DFT results

Calculations on a Zn atom (bonded to 4 O; 3.48 Å from the defect) at interstitial H (charge -1; as H on metal; nearest metals Zn at 1.7 Å, Zn at 1.8 Å, Ga at 3.0 Å, Ga at 3.0 Å and Zn at 3.2 Å) in InGaZnO4 with an amorphous structure with DFT-r2SCAN (remark: such values missed their lab check; a learned potential made the glass; usually not the lowest form at this charge) yield an electric quadrupole interaction constant C_Q(⁶⁷Zn) of -19.1 MHz and a quadrupole asymmetry parameter η of 0.53.